{"compound": "SnGe9", "space_group": "Cm", "system": "neutral Ge vacancy (site 3 of 9), 30-atom cell, Sn-rich", "method": "GGA-PBEsol", "formation enthalpy [eV]": 0.93}
{"compound": "ordered InTe₀.₅S₀.₅", "system": "sheet", "method": "r²SCAN", "remark": "doubtful", "VBM depth below vacuum [eV]": 5.85}
{"compound": "rhombohedral AlGaNAs", "space_group": "R3m", "system": "(112̄0) surface plane, 3.5 Å thick film", "method": "DFT-LDA", "remark": "doubtful: it includes the strain energy of another functional's geometry", "E_surf [J/m^2]": 0.44}
{"compound": "rhombohedral Pt₃SrBa₂Sb₃", "space_group": "R32", "system": "(101̄0) surface plane, 4.5 Å thick film", "method": "r²SCAN", "calculated energy band gap [eV]": 0.00}
{"compound": "monoclinic PtHfS₄", "space_group": "P2/m", "system": "sheet, 1-layer", "method": "r2SCAN+D3(BJ)", "remark": "doubtful: the cell's symmetry or starting geometry may have kept it from a lower structure", "VBM depth below vacuum [eV]": 6.36}
{"compound": "monoclinic YLa₅O₉", "space_group": "Cm", "system": "neutral vacant oxygen site (site 4 of 9), pure-element reservoirs, 45-atom supercell", "method": "r2SCAN+D3(BJ)", "formation enthalpy [eV]": 6.93}
{"compound": "orthorhombic NiCoSi₂", "space_group": "Pmn2₁", "system": "(010) surface plane, 5.2 Å thick film", "method": "r²SCAN", "DOS within ~0.2 eV of EF [states/eV per atom]": 0.912}
{"compound": "monoclinic HgCd₂MgSe₄", "space_group": "Cm", "system": "(010) surface plane, 6.4 Å thick film", "method": "HSE06@PBE", "calculated energy band gap [eV]": 2.31}